First-principles data

At the r2SCANh level, triclinic BiSb3Se8 [P1, #1] (remark: doubtful: it includes the strain energy of another functional's geometry) shows an E_mix (ref. SbSe2 and BiSe2, both C2/m) of 1.229 meV atom⁻¹.
According to HSE06+D3, triclinic Bi3SbSe8 [P1, #1] (remark: doubtful) has an E_mix (ref. SbSe2 and BiSe2, both C2/m) of 0.973 meV atom⁻¹.